Within transition-state theory on rev-vdW-DF2//r2SCAN+rVV10, the reaction MoCl5 → MoCl4* + Cl* at a full inhibitor layer of ethanol (bound by EtOH → C2H5O* + H*; 5.1 per nm²), less one molecule per cell, on bare C54-TiSi2(001) slab (1.57 nm² supercell, gas pressure 10 Pa) (remark: not checked against measurements; from a constrained structure, not a true saddle; the inhibitors move aside, over an unknown barrier; the slab has a lower form; the top may be a constrained point on the way into the layer; with estimated vibrations) is found to have a Arrhenius activation energy of the reaction from the adsorbed state (400 °C) of 1.41 eV, a log10 of the rate constant of the reaction from the adsorbed state in s⁻¹ (400 °C) of 3.0, a log10 of the reverse rate constant in s⁻¹ (400 °C) of -3.3 and a log10 of the reaction probability per collision (400 °C) of -1.3.